Q: What does transition-state theory on HSE06-D3(BJ)//r²SCAN+rVV10 give for the etch step (*O)3SiF + HF(g) + HF(g) → (*O)2SiF2 + *OH + HF(g) (HF breaking the Si-O back bond, with a second HF as the proton's relay; once the site has reacted with 1 HF) on clean α-quartz SiO2(0001) with siloxane-bridge termination (1.44 nm² cell) (remark: r2SCAN+rVV10 missed its lab check on barriers; the products lie above the transition state)?
A: The log10(k/s⁻¹) for barrier crossing from the adsorbed state at 25 °C is -1.7, the log10(k/s⁻¹) for barrier crossing from the adsorbed state at 250 °C is 3.7 and the log10(k/s⁻¹) for barrier crossing from the adsorbed state at 600 °C is 6.6.

Q: What does transition-state theory on HSE06-D3(BJ)//r²SCAN+rVV10 with a ωB97M-V cluster correction give for the etch step (*Ge)2(*GeF)GeF + H2O(g) → (*Ge)2GeF(OH) + *GeHF (H2O breaking the Ge-Ge dimer bond) on F/Ge(100)-(2×1) with F-Ge-Ge-F dimers (1.28 nm² cell) (remark: r2SCAN+rVV10 missed its lab check on barriers)?
A: The log10(r/s⁻¹) for barrier crossing per vacant site from the gas at 1 Torr and 250 °C is 0.2, the log10(r/s⁻¹) for barrier crossing per vacant site from the gas at 1 Torr and 600 °C is 1.1, the log10(k/s⁻¹) for barrier crossing from the adsorbed state at 25 °C is -1.5, the log10(k/s⁻¹) for barrier crossing from the adsorbed state at 250 °C is 4.4 and the log10(k/s⁻¹) for barrier crossing from the adsorbed state at 600 °C is 7.6.